Calculated properties

At the PBEsol on r2SCAN+rVV10 geometries level, an orthorhombic (Pca2_1) Hf0.5Zr0.5O2(001) ferroelectric capacitor with Ti-terminated TiN(111) electrodes at zero bias (8 cation planes thick, ordered alloy, rock-salt TiN strained to fit the film, abrupt single-domain model, polarization counted from cubic fluorite, with 1/2 O added and 1/2 H added for each outermost cation at its top interface, polarized toward the top interface) (remark: not checked against measurements; the reference film became distorted at an interface) shows a Δ(E_CBM − EF) at the top interface relative to the stoichiometric termination of 0.60 eV.